DFT results

According to DFT-PBEsol, tetragonal FeRh4 (101) in No. 139 (7.9 Å thin film) (remark: not the ground state) has a WF of 4.59 eV.
At the DFT-r2SCAN level, tetragonal HfTaC2 (110) in No. 129 (6.8 Å thin film) shows a WF of 3.41 eV.
At the DFT-PBEsol level, tetragonal Ba3Mg2 (101) in No. 123 (12.6 Å thin film) shows a WF of 2.72 eV.
At the DFT-HSE06 level, tetragonal Mg4In3Ga (110) in No. 123 (11.3 Å thin film) shows a WF of 3.99 eV.
At the DFT-HSE06 level, a (101) film of Nb2Cu (about 8 Å thick, with Ag for the outermost Cu) shows a WF of 4.14 eV.
According to DFT-PBEsol, the (110) surface of Cs2TaBr2I4 in C2/m (12.9 Å film) has a WF of 3.77 eV.
According to DFT (LDA), a sheet of monoclinic VSnS2Se2 in No. 6 (layer number N = 1) (remark: doubtful) has a WF of 5.83 eV.
According to DFT-PBEsol, the (10-10) surface of Sc3RhNi2Sn3 in P-62m (6.3 Å film) has a WF of 3.82 eV.